Simulation summary

| Crystal | Symmetry | Theory | Elastic stiffness coefficient c44 [GPa] | ν (Hill average) | Polycrystalline longitudinal sound velocity [km/s] | Transverse elastic wave velocity in the polycrystal [km/s] | θD from elastic constants [K] |
|---|---|---|---|---|---|---|---|
| ZrSnH4 | R-3m | MACE-MPA-0 (machine-learned potential) | 39.95 | 0.296 | 5.051 | 2.716 | 423.5 |
| CuNiSe2 | P3m1, no. 156 | PET-OMat-S (machine-learned potential) | 5.27 | 0.458 | 3.721 | 1.041 | 130.6 |